Calculated properties

Mo3GaC2 [P6_3/mmc] by OFR2 (remark: doubtful: it includes the strain energy of another functional's geometry) → E_form -0.08 eV atom⁻¹
Sc2In2Al3As7 [Cm] by GGA-PBEsol → E_form -0.43 eV atom⁻¹